Task: estimate the r2SCAN shifted to the HSE06 gap result for Ca7Mg2N6 (#12).
Answer: n (E ∥ b, λ = 589 nm) 2.44, refractive index for 589 nm light polarised at an angle of 31° to the a-axis 2.51 and index of refraction at 589 nm for light polarized 27° from the c-axis 2.68

Q: What does r2SCAN shifted to the HSE06 gap give for La6Ga11TaO28 (#5)?
A: The n(589 nm) for E ⊥ bc is 1.93, the n (E ∥ b, λ = 589 nm) is 1.93 and the index of refraction along c at a wavelength of 589 nm is 1.95.

Task: estimate the r2SCAN shifted to the HSE06 gap result for SrCaMgSi2O7 (#4).
Answer: n (E ∥ b, λ = 589 nm) 1.64, index of refraction along c at a wavelength of 589 nm 1.64 and n(589 nm) for E ⊥ bc 1.65

Task: estimate the r2SCAN+rVV10 shifted to the HSE06 gap result for ZnPSeS2 (#12).
Answer: refractive index at 589 nm normal to the ab plane 2.41, n (E ∥ b, λ = 589 nm) 2.85 and real part of the refractive index for E ∥ a at 589 nm 2.88

Task: estimate the r2SCAN shifted to the HSE06 gap result for monoclinic CuNb2O6 (#14).
Answer: index of refraction at 589 nm for light polarized 18° from the c-axis 2.14, n (E ∥ b, λ = 589 nm) 2.25 and refractive index for 589 nm light polarised at an angle of 20° to the a-axis 2.30

Task: estimate the r2SCAN+rVV10 shifted to the HSE06 gap result for C13H9ClF5N (#7).
Answer: n (E ∥ b, λ = 589 nm) 1.63, index of refraction at 589 nm for light polarized 21° from the c-axis 1.66 and refractive index for 589 nm light polarised at an angle of 33° to the a-axis 1.81

Q: What does r2SCAN+U shifted to the HSE06 gap give for Li6V2OF11 (#1)?
A: The refractive index for 589 nm light polarised at an angle of 33° to the b-axis is 1.53, the refractive index for 589 nm light polarised at an angle of 5° to the a-axis is 1.54 and the index of refraction at 589 nm for light polarized 36° from the c-axis is 1.98.

Q: What does r2SCAN+U shifted to the HSE06 gap give for ZnCoGe2O6 (P-1)?
A: The refractive index for 589 nm light polarised at an angle of 43° to the a-axis is 1.92, the index of refraction at 589 nm for light polarized 47° from the c-axis is 1.93 and the refractive index for 589 nm light polarised at an angle of 48° to the a-axis is 1.95.

Q: What does r2SCAN+rVV10 shifted to the HSE06 gap give for C16H15NO2S (P-1)?
A: The refractive index for 589 nm light polarised at an angle of 7° to the a-axis is 1.59, the refractive index for 589 nm light polarised at an angle of 28° to the b-axis is 1.96 and the index of refraction at 589 nm for light polarized 42° from the c-axis is 2.12.

Q: What does r2SCAN+rVV10 shifted to the HSE06 gap give for LaCuPI (#166)?
A: The no(589 nm) is 3.96 and the index of refraction along c at a wavelength of 589 nm is 3.76.

Task: estimate the r2SCAN+rVV10 shifted to the HSE06 gap result for NaGdTeS (#160).
Answer: no(589 nm) 2.96 and index of refraction along c at a wavelength of 589 nm 2.61

Task: estimate the r2SCAN+rVV10 shifted to the HSE06 gap result for C14H12BBrN2O2 (#12).
Answer: refractive index for 589 nm light polarised at an angle of 30° to the a-axis 1.52, index of refraction at 589 nm for light polarized 22° from the c-axis 2.02 and n (E ∥ b, λ = 589 nm) 2.04